First-principles data

crystal; system; theory; remark; log10 of the uptake rate on Cu(111) over that on SiO2 (150 °C)
Cu(111) (clean) vs. a-SiO2 (4.1 OH nm⁻²); "initial uptake of Hf(NO3)4 after the inhibitor acetic acid (100 Pa; a layer with a one-molecule gap in each cell wherever it stays), precursor supplied at 10 Pa"; transition-state theory on optB88-vdW//r2SCAN+rVV10 (no better than guessing on published processes); "r2SCAN+rVV10 missed its lab check on sticking probabilities; first steps on ideal surfaces, not a film's selectivity; one patch of a glass that a learned potential made; the slab has a lower form; this approach missed its lab check on selectivity; uptake on Cu(111) is rough"; -1.0